First-principles data

Calculations on a neutral O vacancy (5-fold site) in LiBa4Ta3O12 in Im-3m (40-atom cell, from the pure elements) with DFT (PBEsol) yield a formation energy of 5.92 eV.

Calculations on a neutral Ca vacancy (5-fold site) in Ca3NbN3 in Cmcm (28-atom cell, from the pure elements) with PET-OMat-S+D3(BJ) (machine-learned potential) yield a formation energy of 3.48 eV.

With DFT (PBEsol), we obtain for neutral interstitial hydrogen in orthorhombic NbW6Mo5 in Immm (24-atom cell, from the pure elements) a formation energy of 0.42 eV.

With DFT (PBEsol), we obtain for a neutral H interstitial in In3AlP4 in R-3m (32-atom cell, from the pure elements) a formation energy of 0.29 eV.

Calculations on a neutral Pd interstitial in LuPdAs in P31m (27-atom cell, from the pure elements) with BEEF-vdW (remark: doubtful: it includes the strain energy of another functional's geometry) yield a formation energy of 3.72 eV.

Calculations on a neutral vacancy on the titanium sublattice (site 3 of 3) in tetragonal ordered Zr0.25Ti0.75Fe in P4/mmm (32-atom cell, from the pure elements) with hybrid DFT (HSE06) (remark: doubtful: it includes the strain energy of another functional's geometry) yield a formation energy of 5.21 eV.

Calculations on neutral platinum on the gallium site (site 2 of 2) in tetragonal MgPt12Ga3 in P4/mmm (32-atom cell, from the pure elements) with DFT (PBEsol) yield a formation energy of 2.14 eV.

With DFT (r2SCAN), we obtain for a neutral Al vacancy in TiAgCuAl in P4mm (32-atom cell, from the pure elements) (remark: doubtful) a formation energy of 2.87 eV.

Calculations on a neutral vacancy on the platinum sublattice (next to 4 Mg and 8 Pt) in tetragonal MgPt6Sn in P4/mmm (32-atom cell, from the pure elements) with r2SCAN+rVV10 yield a formation energy of 2.25 eV.

Calculations on a neutral Mg vacancy (13-fold site) in Mg6In2Ga in P-62m (27-atom cell, from the pure elements) with PET-OMAD-S (machine-learned potential) yield a formation energy of 0.67 eV.

Calculations on a neutral Ag vacancy in Au5Ag2 in P-1 (28-atom cell, Ag-rich) with GAM (remark: doubtful: it includes the strain energy of another functional's geometry) yield a formation energy of 0.49 eV.

Calculations on neutral tantalum on the zirconium site in monoclinic ZrTa2C3 in C2/c (36-atom cell, from the pure elements) with DFT (PBEsol) yield a formation energy of 0.65 eV.

Calculations on a neutral mercury self-interstitial in tetragonal Pd5HgAs in P4/mmm (28-atom cell, from the pure elements) with MACE-MPA-0 (machine-learned potential) yield a formation energy of 1.88 eV.

With r2SCAN+SOC, we obtain for a neutral vacancy on the carbon sublattice in monoclinic Ge5Si2C in Cm (32-atom cell, from the pure elements) (remark: doubtful: it includes the strain energy of another functional's geometry) a formation energy of -0.55 eV.

Calculations on a neutral vacancy on the carbon sublattice (site 3 of 5) in trigonal NbW3MoC5 in P3m1 (40-atom cell, from the pure elements) with DFT (PBEsol) yield a formation energy of 2.63 eV.

With DFT (PBEsol), we obtain for a neutral Ti-on-Hf antisite in Hf2TiPt9 in P4/mmm (24-atom cell, from the pure elements) a formation energy of 0.92 eV.